DFT results

HfO$_2$, (100) film, thickness ~8 Å, Se replacing the outermost O atoms by r²SCAN → VBM depth below vacuum 6.0 eV
BaZrO$_3$ in P4/mmm, neutral oxygen vacancy defect (site 2 of 2), in-plane strain: +1.5% biaxial, plane: (001), cell size: 30 atoms, μ$_i$ = μ$_i$(pure element) by PBE → ΔE$_f$ 6.5 eV
Mg$_3$ZnO$_4$ in R$\bar{3}$m by PBE → average volume per atom 10 Å3/atom
Pd$_2$TeSe$_3$ in P2$_1$ by MACE-MPA-0 (machine-learned potential) → arithmetic mean of the Voigt and Reuss shear moduli 22.02 GPa, aggregate Young's modulus Y (VRH) 59.09 GPa, maximum phonon frequency at Γ (simulation cell) 163.5 1/cm, PdSe$_2$–PdTe$_2$ mixing energy (Pa$\bar{3}$ endmembers as reference) 2.056 meV atom⁻¹, polycrystalline Poisson's ratio ν (Hill average) 0.342, longitudinal sound velocity v$_l$ (polycrystalline) 3.519 km s⁻¹
Sr$_3$CrN$_3$ in P6$_3$/m, indium atom occupying a chromium lattice site, 1 out of 4 by MS2 → DOS near E$_F$ (about ±0.4 eV) 0.153 states/eV per atom, spin polarization around the Fermi energy 20.91 %, net μ$_{spin}$ per cell 1.001 μB, largest on-site spin moment 0.076 μB
rock-salt RbF in Fm-3m, Cs substituting for Rb, 1 in 16 by PBE → unit cell dimension a 5.769 angstrom, avg. dopant–NN distance (6 neighbors) 2.963 angstrom, relative change in mean atomic volume 1.373 %
InGaSe$_2$ in P3m1 by MACE-MPA-0+D3(BJ) (machine-learned potential) → average volume per atom 27 Å3/atom
AlIn in R$\bar{3}$m, zinc atom occupying an indium lattice site, 1 out of 16 by PBEsol (remark: doubtful: it includes the strain energy of another functional's geometry) → ΔE$_{sub}$ -0.1 eV